DFT results

B2GP-PLYP-D3(BJ)//ωB97X-D3(BJ) run on Cl atom elimination from SeO₂Cl upon gas-phase electron capture to leave the SeO₂⁻ anion (remark: not checked against measurements) finished: 0 K thermochemical threshold energy = -1.38 eV
HSE06 (relaxed in HSE06) run on fluorine substituting for oxygen in amorphous InGaZnO₄ generated with a cooling rate of 270 K/ps, at an O site originally bonded to Ga at 1.84 Å, Zn at 1.98 Å, Zn at 2.15 Å, In at 2.20 Å, Fermi level at the conduction band minimum, against ½F2 and ½O2 (remark: a learned potential made the glass; not checked against measurements; one site in one model) finished: E^f (q = -1) = 0.41 eV
ωB97M-V//ωB97X-D3(BJ) run on gas-phase dissociation ZrCl2(OMe) → ZrCl2 + OCH3 (remark: not checked against measurements) finished: bond dissociation energy at 0 K = 5.23 eV
optB86b-vdW run on parallel bilayer MoSe₂ on the sliding pathway with initial state AbA BcB and final state AbA CaC, at +1% biaxial strain, sites lettered from the bottom, anions in capitals (remark: not checked against measurements; sensitive to the choice of valence shells) finished: binding energy between the layers = 24.76 meV Å⁻², sliding barrier ΔE = 17.61 meV per unit cell, areal sliding energy barrier = 1.841 meV Å⁻², maximum interlayer shear stress = 485 MPa